{"formula": "BeZnS2", "sg": "Pmn21", "case": "(010) face, film thickness 14.5 Å", "xc": "HSE06", "valence band maximum below the vacuum level [eV]": 6.62}
{"formula": "Pt3Zn2", "case": "(0001)-oriented slab, film thickness ~11 Å, {111}-oriented with respect to the parent cubic axes, Ir in place of the outermost Pt", "xc": "PBEsol", "vacuum work function [eV]": 5.63}
{"formula": "Fe2CoPtB2", "sg": "Fmm2", "case": "(110) face, film thickness 5.5 Å", "xc": "PBEsol+DMFT", "maximum PM-phase persistent d-shell moment [μ_B]": 2.539, "largest instantaneous d-shell magnetic moment [μ_B]": 2.765}
{"formula": "Mg4CoRh3Si2", "sg": "Amm2", "xc": "vdW-DF-cx", "remark": "doubtful: it includes the strain energy of another functional's geometry", "ΔH_mix relative to Mg2Co2Si (P4/mbm) and Mg2Rh2Si (P4/mbm) [meV per atom]": 7.216}